First-principles data

crystal; space group; functional; volume [Å³ per atom]
tetragonal ordered CsCl0.5Br0.5; P4mm, no. 99; PET-MAD-S 1.6 (machine-learned potential); 37.8
rhombohedral AlInO3; R32, no. 155; optB88-vdW; 11.0